PBEsol ΔSCF on HSE06 geometries predicts that a Si atom (bonded to 3 O at 1.63 to 1.65 Å and 1 Si at 2.39 Å; 1.8 Å from the defect's centre; 0.1 Å into the amorphous SiO2 from the interface) at a Si vacancy (charge 0; 0.6 Å into the Si from the interface) in a stack of Si(001)–SiO2 interface model 3 (remark: atoms' shifts narrowly missed their lab check; one small model of the interface; includes a wider rearrangement of the stack; atoms move off their sites; the frozen core made Si's shifts 12% too large in test molecules; includes this model's interface dipole) has a Si 2p binding energy minus its mean over interior atoms of the silicon without the defect of 2.72 eV, a ΔE_init(Si 2p) relative to the mean binding energy inside the defect-free Si of 1.61 eV and a core-hole relaxation contribution to the Si 2p photoelectron binding-energy shift, with zero at the mean line inside the defect-free silicon of 1.11 eV.

rev-vdW-DF2 predicts that HBr adsorbed on W(110), with half a layer of O in threefold hollows (2×1) (coverage 0.88 per nm², intact) (remark: at best metastable, as a reacted form is lower in r2SCAN+rVV10) has a shortest Br-W bond length between adsorbate and surface of 3.20 angstrom.

LAK on r²SCAN geometries predicts that an In atom (bonded to 5 O; 2.97 Å from the defect) at interstitial H (charge +1; as a hydroxyl; nearest metals Ga at 2.4 Å, In at 2.6 Å, Ga at 2.9 Å, In at 3.0 Å and In at 3.2 Å) in amorphous indium gallium oxide with an atomic In:Ga ratio of 1:1 (remark: such values missed their lab check, which had only other elements; a learned potential made the glass) has a QCC C_Q for In-115 of 238 MHz.

r²SCAN+rVV10//rev-vdW-DF2 predicts that Co(iPr-amd) adsorbed on Co/Si-terminated CoSi2(110) (iPr-amd: N,N'-diisopropylacetamidinate) (remark: the same calculation in rev-vdW-DF2 missed its lab check) has an energy of formation from Co(s), CH4(g), NH3(g) and H2(g) of 5.11 eV.

DD-PBE0 on HSE06 geometries gives a hydrogen interstitial defect next to a hydrogen interstitial defect in h-boron nitride (P63/mmc, #194) (at the measured lattice, charge +1, spin 1/2, about Cs symmetry, nucleus: B with 3 N at 1.44 to 1.45 Å, 3.03 Å from the atom with the most spin, mean of 2 alike) (remark: this charge is never the stable one) an isotropic ¹¹B hyperfine coupling constant of -5.44 MHz, an A_dip(¹¹B) (A∥ = A_iso + 2A_dip) of 0.97 MHz, a boron-11 quadrupole coupling constant (QCC) of 3.68 MHz and an atomic spin population (Voronoi partitioning) of 0.002 electrons.

RPBE//rev-vdW-DF2 predicts that formation of cyclo[C(CHCH)CH(O)CHCHCHCH]* and H* from cyclo[C(CH2CH)CH(O)CHCHCHCH]* on the Ru(10-11) facet has a barrier height from the adsorbed reactant to the transition state of 0.31 eV.

DD-r²SCAN gives oxygen-site fluorine next to oxygen-site carbon in ferroelectric orthorhombic hafnium(IV) oxide (minimum-energy configuration at every charge state) (remark: unreliable, as a carrier is only weakly bound; not checked against measurements) a sensitivity of the defect formation energy to biaxial tensile strain in the (001) plane, charge state -3, electron chemical potential at the VBM of -128 meV/% and a slope of defect formation energy vs. tensile strain, uniaxial stress along [100], charge -3, Fermi level at the valence band edge of 26 meV/%.

r²SCAN+rVV10 gives the band of the antisymmetric deformation of GeH3 bonded to Ge (mixed with the antisymmetric deformation of GeH3 bonded to Si; 3 modes per cell) at the reacting site after the step Ge2H6(g) → GeH3* + GeH3* (at neighbouring atoms of two dimers in one row (bare Si and bare Ge)) on Si(001)-(2×1) slab with the remaining surface sites passivated by hydrogen (supercell cross-section 2.4 nm²) (remark: the product may have lower forms) a weight of the assigned motion in the band of 64 %.